{"formula": "Ba2LuScH2O4", "sg": "#139", "xc": "r²SCAN", "density [g/cm³]": 6.34, "energy above competing phases [meV/atom]": 70, "cohesive energy [eV/atom]": 5.51}
{"formula": "kesterite-type Cu2ZnGeTe4", "xc": "HSE06", "theoretical band gap [eV]": 0.55}
{"formula": "ScAuSi", "sg": "#187", "xc": "r²SCAN", "density [g/cm³]": 8.46, "energy above competing phases [meV/atom]": -57, "cohesive energy [eV/atom]": 4.83, "states at Fermi level [per eV per atom]": 0.12}
{"formula": "LaNi9Ge2", "sg": "#141", "xc": "r²SCAN", "bulk modulus [GPa]": 170}